| formula | case | method | remark | ν̃_harm of the band's lowest-wavenumber component [cm-1] | ω_harm (highest mode of the band) [cm-1] |
|---|---|---|---|---|---|
| OH-terminated α-cristobalite SiO2(101) with 4.9 single Si-OH groups per nm² | band of the antisymmetric deformation of CH3 bonded to N (mixed with the umbrella of CH3 bonded to N; 12 modes per cell) at the reacting site after the step B-O-H* + Hf(NMe2)4 → B-O-Hf(NMe2)3* + HNMe2 (earlier: BCl3 binds at O-H and loses Cl as HCl, then H2O replaces the grafted group's Cl with OH, releasing HCl (twice)), 1.6 nm² surface cell | r²SCAN+rVV10 | such values missed their lab check in r2SCAN+rVV10; the product may have lower forms | 1449 | 1510 |